Computed values

According to r2SCAN with semicore states, an O atom (bonded to 2 Ga and 1 Zn at 1.88 to 1.92 Å) in Ga-Zn-O in the amorphous phase (Ga:Zn at. ratio 1:5) (quenched, defect-free, sample ID 4) (remark: such values missed their lab check; a learned potential made the glass) has a ¹⁷O C_Q of 4.74 MHz.
According to HSE06 on r2SCAN geometries, an O atom (bonded to 1 In and 3 Ga; 3.90 Å from the defect) at interstitial H (charge +1; as a hydroxyl; nearest metals Ga at 2.4 Å, In at 2.6 Å, In at 2.6 Å, In at 2.7 Å and In at 2.9 Å) in In-Ga-O in the amorphous phase (In:Ga at. ratio 1:1) (remark: such values missed their lab check; a learned potential made the glass) has a ¹⁷O C_Q of 3.56 MHz.
At the r2SCAN with semicore states level, an O atom (bonded to 1 Ga and 2 Zn at 1.81 to 1.97 Å) (the higher in coupling of 2 such) in amorphous In-Ga-Zn oxide (In:Ga:Zn = 1:3:6) (defect-free, quenched sample 8) (remark: such values missed their lab check; a learned potential made the glass) shows a ¹⁷O C_Q of 4.59 MHz.
At the LAK on r2SCAN geometries level, an O atom (bonded to 2 Ga and 1 Zn; 3.17 Å from the defect) at an O vacancy holding one H (charge -1; as H on metal; the missing O was bonded to 2 Ga and 1 Zn; nearest metals Zn at 1.7 Å, Ga at 1.7 Å, Ga at 2.1 Å, Zn at 3.4 Å and Ga at 3.5 Å) in Ga-Zn-O in the amorphous phase (Ga:Zn at. ratio 1:1) (remark: such values missed their lab check; a learned potential made the glass; metals trap two of the electrons) shows a ¹⁷O C_Q of 5.14 MHz.
At the LAK on r2SCAN geometries level, an O atom (neighbours Zn at 1.96 Å (which has 4 O), In at 2.15 Å (5 O), In at 2.27 Å (6 O), In at 2.33 Å (6 O); 2.14 Å from the defect) at an O vacancy (charge +2; the missing O was bonded to 2 In and 2 Zn; nearest metals Zn at 2.2 Å, In at 2.3 Å, In at 2.5 Å, Zn at 2.5 Å and In at 3.4 Å) in amorphous In-Ga-Zn oxide (In:Ga:Zn = 10:1:1) (remark: such values missed their lab check; a learned potential made the glass; the sign means little, as η is near 1) shows a ¹⁷O C_Q of -2.17 MHz and a quadrupolar asymmetry parameter ηQ of 0.99.
According to LAK on r2SCAN geometries, an O atom (bonded to 2 In and 1 Zn; 3.43 Å from the defect) at an O vacancy with one H 3.5 Å away (charge -1; as H on metal; the missing O was bonded to 2 In and 1 Zn; the metals nearest to the vacant site are In at 1.6 Å, Zn at 1.7 Å, Zn at 1.8 Å, In at 3.6 Å and Zn at 4.0 Å) in amorphous indium gallium zinc oxide with an atomic ratio of In:Ga:Zn = 2:1:2 (remark: such values missed their lab check; a learned potential made the glass; metals trap two of the electrons, and in HSE06 such forms are almost never as stable as charge +1; the sign means little, as η is near 1) has a ¹⁷O C_Q of -4.99 MHz.
At the r2SCAN meta-GGA level, an O atom (bonded to 3 In and 1 Ga; 3.11 Å from the defect) at an O vacancy holding two H (charge +2; as one H on metal and a hydroxyl; the missing O was bonded to 4 In; nearest metals In at 2.1 Å, In at 2.5 Å, In at 2.6 Å, In at 3.1 Å and In at 3.7 Å) in amorphous indium gallium zinc oxide with an atomic ratio of In:Ga:Zn = 3:1:1 (remark: such values missed their lab check; a learned potential made the glass) shows a ¹⁷O C_Q of -2.26 MHz and a quadrupolar asymmetry parameter ηQ of 0.35.
According to r2SCAN with semicore states, an O atom (bonded to 4 Zn at 1.94 to 2.06 Å) in In-Zn-O in the amorphous phase (In:Zn at. ratio 1:5) (quenched, defect-free, sample ID 4) (remark: such values missed their lab check; a learned potential made the glass) has a ¹⁷O C_Q of -1.62 MHz.
According to LAK on r2SCAN geometries, an O atom (bonded to 2 In and 2 Zn; to 1 In and 2 Zn without the defect; 3.53 Å from the defect) at an O vacancy holding one H (charge +1; as H on metal; the missing O was bonded to 2 In and 1 Zn; nearest metals Zn at 1.8 Å, In at 2.1 Å, In at 2.6 Å, In at 3.7 Å and Zn at 3.8 Å) in In-Zn-O in the amorphous phase (In:Zn at. ratio 2:1) (remark: such values missed their lab check; a learned potential made the glass; includes a lasting rearrangement of the glass) has a ¹⁷O C_Q of 5.00 MHz.
According to r2SCAN meta-GGA, an O atom (bonded to 3 In; 3.95 Å from the defect) at interstitial H (charge -1; as a hydroxyl; nearest metals In at 2.4 Å, In at 2.6 Å, In at 2.8 Å, In at 2.8 Å and In at 3.5 Å) in In-Ga-O in the amorphous phase (In:Ga at. ratio 3:1) (remark: such values missed their lab check; a learned potential made the glass; it may ionize in a larger cell; metals trap two of the electrons, and in HSE06 such forms are almost never as stable as charge +1; includes a lasting rearrangement of the glass) has a ¹⁷O C_Q of 3.96 MHz and a quadrupolar asymmetry parameter ηQ of 0.13.
At the r2SCAN meta-GGA level, an O atom (bonded to 2 In and 1 Ga; 1.71 Å from the defect) at an O vacancy (charge +2; the missing O was bonded to 2 In and 2 Ga; nearest metals Ga at 2.1 Å, In at 2.3 Å, Ga at 2.4 Å, In at 2.7 Å and Ga at 3.3 Å) in amorphous In-Ga-Zn oxide (In:Ga:Zn = 2:3:1) (remark: such values missed their lab check; a learned potential made the glass) shows a ¹⁷O C_Q of 4.29 MHz and a quadrupolar asymmetry parameter ηQ of 0.65.
At the LAK on r2SCAN geometries level, an O atom (bonded to 1 In and 2 Ga at 1.85 to 2.16 Å) in In-Ga-O in the amorphous phase (In:Ga at. ratio 1:5) (quenched, defect-free, sample ID 4) (remark: such values missed their lab check; a learned potential made the glass) shows a ¹⁷O C_Q of 5.49 MHz.
At the HSE06 on r2SCAN geometries level, an O atom (bonded to 1 In and 2 Zn; 3.04 Å from the defect) at an O vacancy (charge +2; the missing O was bonded to 1 In and 2 Zn; nearest metals Zn at 2.0 Å, Zn at 2.1 Å, In at 2.2 Å, Zn at 3.4 Å and Zn at 3.6 Å) in In-Zn-O in the amorphous phase (In:Zn at. ratio 1:1) (remark: such values missed their lab check; a learned potential made the glass) shows a ¹⁷O C_Q of 4.57 MHz.
At the HSE06 on r2SCAN geometries level, an O atom (bonded to 4 In; 3.84 Å from the defect) at interstitial H (charge -1; as H on metal; nearest metals In at 1.8 Å, In at 2.0 Å, In at 2.9 Å, In at 3.1 Å and In at 3.1 Å) in a-In2O3 (remark: such values missed their lab check; a learned potential made the glass; usually not the lowest form at this charge; includes a lasting rearrangement of the glass) shows a ¹⁷O C_Q of 1.32 MHz.
At the HSE06 on r2SCAN geometries level, an O atom (bonded to 3 In and 1 Zn; 3.75 Å from the defect) at an O vacancy (charge +2; the missing O was bonded to 2 In and 2 Zn; nearest metals Zn at 2.1 Å, In at 2.3 Å, In at 2.3 Å, Zn at 2.4 Å and Zn at 3.5 Å) in amorphous indium gallium zinc oxide with an atomic ratio of In:Ga:Zn = 2:1:3 (remark: such values missed their lab check; a learned potential made the glass) shows a ¹⁷O C_Q of -2.58 MHz.
According to r2SCAN meta-GGA, an O atom (bonded to 3 Ga; 3.23 Å from the defect) at an O vacancy (charge +2; the missing O was bonded to 3 Ga; nearest metals Ga at 1.9 Å, Ga at 1.9 Å, Ga at 2.0 Å, Ga at 3.1 Å and Ga at 3.2 Å) in a-Ga2O3 (remark: such values missed their lab check; a learned potential made the glass) has a ¹⁷O C_Q of 5.64 MHz and a quadrupolar asymmetry parameter ηQ of 0.28.
According to LAK on r2SCAN geometries, an O atom (bonded to 3 Zn; 3.24 Å from the defect) at interstitial H (charge -1; as H on metal; nearest metals Zn at 1.6 Å, Zn at 1.7 Å, Zn at 3.2 Å, Zn at 3.2 Å and Zn at 3.2 Å) in In-Zn-O in the amorphous phase (In:Zn at. ratio 1:2) (remark: such values missed their lab check; a learned potential made the glass; usually not the lowest form at this charge) has a ¹⁷O C_Q of 4.27 MHz.
At the LAK on r2SCAN geometries level, an O atom (bonded to 4 In at 2.09 to 2.49 Å) (the lower in coupling of 2 such) in In-Zn-O in the amorphous phase (In:Zn at. ratio 5:1) (quenched, defect-free, sample ID 3) (remark: such values missed their lab check; a learned potential made the glass; the sign means little, as η is near 1) shows a ¹⁷O C_Q of -1.32 MHz.
At the HSE06 on r2SCAN geometries level, an O atom (bonded to 1 In, 1 Ga and 1 Zn; 3.18 Å from the defect) at an O vacancy (charge 0; the missing O was bonded to 1 Ga and 2 Zn; nearest metals Zn at 1.5 Å, Ga at 1.7 Å, Zn at 1.9 Å, Ga at 3.2 Å and In at 3.6 Å) in amorphous In-Ga-Zn oxide (In:Ga:Zn = 1:4:1) (remark: such values missed their lab check; a learned potential made the glass; includes a lasting rearrangement of the glass) shows a ¹⁷O C_Q of 3.92 MHz.
At the LAK on r2SCAN geometries level, an O atom (of a hydroxyl; neighbours Ga at 2.02 Å (which has 5 O), In at 2.16 Å (5 O), In at 2.27 Å (6 O); H at 0.996 Å; 1.0 Å from the defect) at an O vacancy holding two H (charge +2; as one H on metal and a hydroxyl; the missing O was bonded to 2 In, 1 Ga and 1 Zn; nearest metals Zn at 1.8 Å, Ga at 1.9 Å, In at 2.8 Å, In at 2.8 Å and In at 3.2 Å) in amorphous In-Ga-Zn oxide (In:Ga:Zn = 3:2:1) (remark: such values missed their lab check; a learned potential made the glass) shows a ¹⁷O C_Q of -4.80 MHz and a quadrupolar asymmetry parameter ηQ of 0.57.
According to LAK on r2SCAN geometries, an O atom (bonded to 4 Ga at 1.96 to 2.15 Å) in Ga-Zn-O in the amorphous phase (Ga:Zn at. ratio 5:1) (quenched, defect-free, sample ID 3) (remark: such values missed their lab check; a learned potential made the glass) has a ¹⁷O C_Q of 1.83 MHz.
At the HSE06 on r2SCAN geometries level, an O atom (bonded to 1 Ga and 2 Zn; 3.23 Å from the defect) at interstitial H (charge +1; as a hydroxyl; nearest metals Zn at 2.5 Å, Ga at 2.5 Å, Zn at 2.6 Å, Zn at 2.9 Å and Zn at 3.1 Å) in Ga-Zn-O in the amorphous phase (Ga:Zn at. ratio 1:2) (remark: such values missed their lab check; a learned potential made the glass) shows a ¹⁷O C_Q of 3.56 MHz.
At the LAK on r2SCAN geometries level, an O atom (bonded to 2 Ga and 2 Zn; 3.95 Å from the defect) at an O vacancy holding one H (charge -1; as H on metal; the missing O was bonded to 1 In, 1 Ga and 1 Zn; nearest metals Ga at 1.6 Å, In at 1.9 Å, Zn at 1.9 Å, Ga at 3.2 Å and In at 3.5 Å) in InGaZnO4 (amorphous, quench rate = 3 K/ps) (remark: such values missed their lab check; a learned potential made the glass; metals trap two of the electrons, and in HSE06 such forms are almost never as stable as charge +1; includes a lasting rearrangement of the glass) shows a ¹⁷O C_Q of 1.54 MHz.
According to HSE06 on r2SCAN geometries, an O atom (neighbours Ga at 1.85 Å (which has 4 O), Zn at 1.92 Å (5 O), In at 2.04 Å (5 O); 3.28 Å from the defect) at an O vacancy (charge 0; the missing O was bonded to 1 In, 1 Ga and 2 Zn; nearest metals Ga at 1.6 Å, In at 1.6 Å, Zn at 2.7 Å, Zn at 2.9 Å and Ga at 3.1 Å) in amorphous indium gallium zinc oxide with an atomic ratio of In:Ga:Zn = 1:1:2 (remark: such values missed their lab check; a learned potential made the glass) has a ¹⁷O C_Q of 5.72 MHz and a quadrupolar asymmetry parameter ηQ of 0.19.